Simulation summary

With PBE0-D3(BJ)//ωB97X-D3(BJ), we obtain for gas-phase negative ion formation via e⁻ + ScCl3(PH3) → ScCl2(PH3)⁻ + Cl (remark: not checked against measurements; a ground state's spin is unsure) a minimum energy thermochemically required for the reaction at 0 K of 4.32 eV.